Li4Sr3PbN4 [I-42m]
functional: DFT-PBE
remark: doubtful: the cell and its end members may not have kept one structure
enthalpy of mixing ΔH_mix from the P42/mmc end members LiSrN and LiPbN: -20.53 meV atom⁻¹